{"compound": "Mg3Ir2RhIn3", "space_group": "P-62m", "system": "(10-10) surface, 6.6 Å film", "method": "SCAN+rVV10", "work function [eV]": 4.3}
{"compound": "Co5 Ta1 Ti5 W1", "space_group": "Imm2", "method": "GGA-PBEsol", "density of states within about 0.4 eV of the Fermi level [states/eV per atom]": 1.004, "spin polarisation near the Fermi level [%]": 7.76, "largest spin moment on one atom [μB]": 0.635, "energy of mixing from Ti6WCo5 and Ta6WCo5 in the Immm structure [meV/atom]": -1.453}